We ran vdW-DF2 on HCOOH/Cu(100), clean surface (coverage 0.99 per nm², intact) and found that its shortest bond from adsorbate O to surface Cu is 2.30 Å.